First-principles data

compound, system, functional, remark, result
amorphous SiO2 with 4.1 OH groups per square nanometer, "reaction O-H* + (O)2MoCl3* → (O)3MoCl2* + HCl (later ligand exchange; following O-H* + MoCl5 → O-MoCl4* + HCl and then O-H* + O-MoCl4* → (O)2MoCl3* + HCl; the grafted Mo is bonded to two O of the surface), 1.45 nm² cell", transition-state theory on HSE06-D3(BJ)//r2SCAN+rVV10 with a CCSD(T) cluster correction, r2SCAN+rVV10 missed its lab check on barriers; one patch of a glass that a learned potential made; the products lie above the transition state, log10 of the rate constant in s⁻¹ at 100 °C 0.2; log10 of the rate constant in s⁻¹ at 200 °C 2.6; log10 of the rate constant in s⁻¹ at 300 °C 4.1; log10 of the rate constant in s⁻¹ at 400 °C 5.2
otherwise H-covered Si(001)-2×1 with rebonded SB steps, "reaction SiH4(g) → SiH3* + H* (dissociative adsorption) at the two atoms of the upper terrace's last dimer (bare Si and bare Si), 4.73 nm² cell", transition-state theory on HSE06-D3(BJ)//r2SCAN+rVV10 with a ωB97M-V cluster correction, r2SCAN+rVV10 missed its lab check on barriers, common logarithm of the rate constant in s⁻¹ for the adsorbed reactant to cross the barrier at 800 °C 9.4
"otherwise clean Si(001)-2×1, with one Ge atom in the nearest like top site that isn't bonded to the site", "reaction BH2* → BH* + H* (decomposition of an adsorbed fragment; the group's H moves to a surface Si atom that is three or more bonds from its site, and its B atom bonds to a surface Si atom that is two bonds from its site) at the two atoms of one dimer (Si-BH2 and Si-H), 2.36 nm² cell", transition-state theory on r2SCAN+rVV10, this method missed its lab check on barriers; a bare dimer is flat rather than buckled in some state; a spin crossing wasn't calculated; a structure isn't fully relaxed; the surface rearranged as it relaxed, log10 of the rate constant in s⁻¹ at 400 °C 0.9; log10 of the rate constant in s⁻¹ at 600 °C 3.8; log10 of the rate constant in s⁻¹ at 800 °C 5.6; log10 of the rate constant in s⁻¹ at 1000 °C 6.9
"Ge(100)-(2×1) with one OH and one H per dimer, all OH on the same side of the dimer row", "reaction O-H* + AlCl3 → O-AlCl2* + HCl (first ligand exchange), 1.28 nm² cell", transition-state theory on rev-vdW-DF2//r2SCAN+rVV10, r2SCAN+rVV10 missed its lab check on barriers; the products lie above the transition state, common logarithm of the rate constant in s⁻¹ for the adsorbed reactant to cross the barrier at 100 °C 2.5; common logarithm of the rate constant in s⁻¹ for the adsorbed reactant to cross the barrier at 200 °C 4.6; common logarithm of the rate constant in s⁻¹ for the adsorbed reactant to cross the barrier at 300 °C 6.0; common logarithm of the rate constant in s⁻¹ for the adsorbed reactant to cross the barrier at 400 °C 7.0
"H-covered Si0.75Ge0.25(001)-2×1, strained to the lattice of Si (−1.0%)", "reaction H* + H* → H2(g) (recombinative desorption) at neighbouring atoms of two dimers in one row (Si-H and Ge-H), 2.36 nm² cell", transition-state theory on rev-vdW-DF2//r2SCAN+rVV10, r2SCAN+rVV10 missed its lab check on barriers; one random arrangement of the alloy, log10 of the rate constant in s⁻¹ at 400 °C 1.5; log10 of the rate constant in s⁻¹ at 600 °C 4.5; log10 of the rate constant in s⁻¹ at 800 °C 6.4; log10 of the rate constant in s⁻¹ at 1000 °C 7.7
β-Si3N4(0001) with 6.0 NH2 and 6.0 NH per nm², "reaction N-H* + SiH2(NHtBu)2 → N-SiH(NHtBu)2* + H2 (first ligand exchange), 1.50 nm² cell", transition-state theory on rev-vdW-DF2//r2SCAN+rVV10, r2SCAN+rVV10 missed its lab check on barriers; a higher saddle may lie on the way, lg(k/s⁻¹) for passage over the barrier from the adsorbed state at 100 °C -4.3; lg(k/s⁻¹) for passage over the barrier from the adsorbed state at 200 °C -0.9; lg(k/s⁻¹) for passage over the barrier from the adsorbed state at 300 °C 1.4; lg(k/s⁻¹) for passage over the barrier from the adsorbed state at 400 °C 3.0
Cl/Si(001)-(2×1) with ε∥ = +1.5%, "reaction Sn (second layer) + Si (top layer) → Sn (top layer) + Si (second layer) (direct exchange between the top two layers; the two bonded atoms swap places directly, with no adatom or vacancy to help), 2.44 nm² cell", transition-state theory on RPBE//r2SCAN+rVV10, not checked against measurements, log10 of the rate constant in s⁻¹ at 400 °C -9.3; log10 of the rate constant in s⁻¹ at 600 °C -4.0; log10 of the rate constant in s⁻¹ at 800 °C -0.8; log10 of the rate constant in s⁻¹ at 1000 °C 1.5
otherwise uncovered (11-20) surface of AlN, "reaction H* + H* → H2(g) (recombinative desorption) at two bonded surface atoms (Al-H and N-H), 1.07 nm² cell", transition-state theory on ωB97M-V//r2SCAN+rVV10, r2SCAN+rVV10 missed its lab check on barriers, log10 of the rate constant in s⁻¹ at 1100 °C 7.1; log10 of the rate constant in s⁻¹ at 1350 °C 8.0; log10 of the rate constant in s⁻¹ at 1600 °C 8.7
bare GaN(10-10), "etch step *NH2 + *NH → *N + NH3(g) (NH3 forming from NH2 and a neighbouring NH; once the site has reacted with 3 HCl), 0.99 nm² cell", transition-state theory on rev-vdW-DF2//r2SCAN+rVV10, not checked against measurements; the initial surface may have a lower form; the products lie above the transition state, log10(k/s⁻¹) for barrier crossing at 25 °C -34.6; log10(k/s⁻¹) for barrier crossing at 250 °C -13.7; log10(k/s⁻¹) for barrier crossing at 600 °C -2.6
"hydroxylated wurtzite ZnO(0001), with 5.6 bridging OH per nm²", "reaction O-ZnEt* + H2O → O-Zn(OH)* + C2H6 (co-reactant's ligand exchange; following O-H* + ZnEt2 → O-ZnEt* + C2H6; the grafted Zn is bonded to one O and one OH of the surface), 1.08 nm² cell", transition-state theory on ωB97M-V//r2SCAN+rVV10, r2SCAN+rVV10 missed its lab check on barriers; the barrier may be largely the molecule's release from another site; the polar slab has an unscreened field, common logarithm of the rate constant in s⁻¹ for the adsorbed reactant to cross the barrier at 400 °C 4.3
Si(001)-(2×1)-H surface, "reaction H* + H* → H2(g) (recombinative desorption) at the two atoms of one dimer (Si-H and C-H), 2.36 nm² cell", transition-state theory on HSE06-D3(BJ)//r2SCAN+rVV10, r2SCAN+rVV10 missed its lab check on barriers, log10 of the rate constant in s⁻¹ at 400 °C -8.5; log10 of the rate constant in s⁻¹ at 600 °C -3.5; log10 of the rate constant in s⁻¹ at 800 °C -0.3; log10 of the rate constant in s⁻¹ at 1000 °C 1.9